Calculated properties

When an extra Co atom in amorphous Al2O3 (charge -1, Fermi level at mid-gap, mean over cells' lowest sites) is calculated with DD-PBE0 on r²SCAN geometries (remark: not checked against measurements; a learned potential made the glass; the glass settled further in some cells), the solution energy (against a free Co atom) is 1.38 eV. When a Ga atom (bonded to 4 O at 1.81 to 1.91 Å) in amorphous InGaZnO4 (defect-free, quenched sample 8) is calculated with r²SCAN (remark: such values missed their lab check; a learned potential made the glass), the quadrupole coupling C_Q of ⁷¹Ga is -19.3 MHz and the field-gradient asymmetry η is 0.77. We ran ωB97M(2) with measured sublimation enthalpies on the reaction Al(CH3)3(g) + 1/3 [CuCl]3(g) → Cu(s) + Al(CH3)2Cl(g) + CH3(g) (remark: the same calculation in ωB97M-V missed its lab check) and found that its reaction enthalpy at 298 K is 0.65 eV. We ran ωB97X-D3(BJ) on gaseous VEtCl3 (name: trichloro(ethyl)vanadium) and found that its zero-point energy is 1.870 eV.